Sc6As5Se [C2/m], neutral Sc interstitial, 36-site supercell; HSE06 hybrid DFT; density of states within about 0.4 eV of the Fermi energy 0.306 states/eV per atom
Cs2K2OsO4 [C2/m], In atom occupying an Os lattice site, site fraction 1/4; HSE06 hybrid DFT; computed largest energy gap near the Fermi level 1.252 eV; computed energy gap between occupied and unoccupied states 0.047 eV; net μ_spin per cell 5 μ_B; largest local spin magnetic moment μ_spin 0.982 μ_B
(10-10) δ-Pd2Al3 surface, thickness t = 14.6 Å; DFT (PBEsol); density of states within about 0.2 eV of the Fermi energy 0.310 states/eV per atom
RbHgF2Br [P2_1/m]; DFT (PBEsol); incompressibility 10 GPa
V6RuPd [Pm-3], neutral Pd vacancy, 32-atom cell; DFT (PBEsol); density of states within about 0.4 eV of the Fermi energy 1.052 states/eV per atom
NbCrN [P4/nmm], B atom occupying a N lattice site, site fraction 1/8; r2SCAN meta-GGA; lattice constant a 3.028 Å; lattice constant c 7.353 Å; average distance from the dopant site to its 6 nearest neighbors 2.163 Å; change in cell volume per atom 1.196 %
Ca3Tl4Al2 [C2/m]; MACE-MPA-0 (machine-learned potential); E_f -0.25 eV atom⁻¹
Al4B3P3As4 [R3m], neutral As vacancy (site 3 of 4), 56-site supercell; r2SCAN+D4; net μ_spin per cell 1 μ_B; largest local spin magnetic moment μ_spin 0.376 μ_B
Ca4IrO6 [R-3c], Ga atom occupying an Ir lattice site, site fraction 1/4; r2SCAN+rVV10; net μ_spin per cell 4 μ_B; largest local spin magnetic moment μ_spin 0.709 μ_B
GeSi7 [P-4m2], P atom occupying a Si lattice site (site 3 of 8), 7.14% P doping; HSE06 hybrid DFT; computed largest energy gap near the Fermi level 0.507 eV; computed energy gap between occupied and unoccupied states 0.000 eV
chalcopyrite ZnSiAs2 [I-42d], In substituting for Zn, 1 in 8; SCAN; computed largest energy gap near the Fermi level 1.331 eV; computed energy gap between occupied and unoccupied states 0.000 eV; vs experiment: undoped ZnSiAs2 (chalcopyrite, I-42d): band gap 1.7 eV (298 K)
Cd3Hg2S2Se3 [R3m]; Stillinger-Weber (force field); incompressibility 57 GPa
Zn7S6Se [Cm], neutral S interstitial, 28-atom cell, from the pure elements; r2SCAN+SOC (remark: doubtful: it includes the strain energy of another functional's geometry); E_form 2.27 eV
MnCo5Ga6 [Immm]; r2SCAN meta-GGA; density of states within about 0.4 eV of the Fermi energy 0.450 states/eV per atom; spin polarization near the Fermi level -0.21 %; largest local spin magnetic moment μ_spin 3.397 μ_B
(110) Mg2ZnO3 surface [Cmc2_1], thickness t = 9.8 Å; SevenNet-l3i5 (machine-learned potential); surface energy σ 1.10 J m-2
PdNi5Te4Se4 [Imm2]; MACE-MPA-0 (machine-learned potential); polycrystalline shear modulus in the Voigt-Reuss-Hill approximation 21.90 GPa; E_VRH 60.34 GPa; maximum zone-centre phonon frequency ω_max of the modelled cell 225.8 cm^-1; ΔH_mix relative to PdNi5Se8 (F-43m) and PdNi5Te8 (F-43m) 9.386 meV/atom; Poisson's ratio (Hill) 0.378; polycrystalline longitudinal sound velocity 3.958 km/s
(110) HfZr4Zn surface [P4/mmm], thickness t = 6.6 Å; optB88-vdW; vacuum work function 4.17 eV
Ba2TaNbO6 [Fm-3m], Fe atom occupying a Ta lattice site, site fraction 1/4; r2SCAN meta-GGA (remark: doubtful); density of states within about 0.4 eV of the Fermi energy 0.205 states/eV per atom; net μ_spin per cell 2.369 μ_B
Ca4Al3Si [Pmm2], Zn atom occupying a Si lattice site, site fraction 1/4; r2SCAN meta-GGA; substitution energy E_sub 0.82 eV
La4AgZn3 [P4/mmm], Pd atom occupying an Ag lattice site, site fraction 1/4; DFT (PBEsol); substitution energy E_sub -0.89 eV
CuI2Br [P2_1/m]; r2SCAN meta-GGA; electron effective mass 1.76 m_e
(11-20) YScAu2Ge2 surface [P3m1], thickness t = 8.7 Å; rMS-RPBEl (remark: doubtful: it includes the strain energy of another functional's geometry); surface energy σ 1.28 J m-2
Ti3TaWC5 [R3m], neutral Ta vacancy, 40-atom host supercell, chemical potentials taken from the elemental phases; HSE06 hybrid DFT (remark: doubtful: it includes the strain energy of another functional's geometry); E_form 6.97 eV
BaAuP [P6_3/mmc]; HSE06 hybrid DFT; density of states within about 0.4 eV of the Fermi energy 0.078 states/eV per atom